DFT results

| Formula | Space group | Theory | Remark | Result |
|---|---|---|---|---|
| monoclinic CrTiF₅ | C2/c | r²SCAN+U+rVV10 | - | volume per atom 13.4 Å³/atom |
| monoclinic Ba(OH)₂·H₂O | Pm | r²SCAN+rVV10 | - | volume per atom 9.4 Å³/atom |
| filled skutterudite PrRu₄P₁₂ | - | DFT-PBE | - | volume per atom 15.7 Å³/atom |
| cubic perovskite BaRuO3 | Pm-3m | DFT-r2SCAN | metallic, and in good metals electrons carry most of the heat | Debye velocity v_D 4.10 km s⁻¹; maximum speed of sound in any direction 6.60 km s⁻¹; min. single-crystal sound speed (all directions) 3.59 km s⁻¹; longitudinal acoustic impedance of the polycrystalline aggregate 47.7 MRayl; κ_min (Cahill, 300 K) 1.17 W/(m K) |
| monoclinic Pd₄Pt₃Cu₄(001) | C2/m | learned potential, on a structure that it relaxed and DFT didn't | - | E_ads of CO (MLIP energy and geometry, no DFT relaxation) -1.56 eV |
| tetragonal MgMn₂P₂ | P4̄m2 | r²SCAN+rVV10 | - | theoretical min. direct gap 1.00 eV |
| CaFeN2 | I-42d | DFT-PBE | - | density 4.14 g/cm3; E_coh 4.77 eV atom⁻¹; total density of states (TDOS) at E_F 0.49 per eV per atom |
| rhodochrosite (manganese carbonate) | R3̄c | G0W0@HSE06 | - | smallest direct QP gap between same-spin bands from one-shot GW on HSE06 7.43 eV; exchange splitting of the conduction band minimum from G0W0 on top of HSE06 0.00 eV; G0W0 quasiparticle band gap with an HSE06 starting point 7.26 eV; exchange splitting of the valence band maximum from G0W0 on top of HSE06 0.00 eV |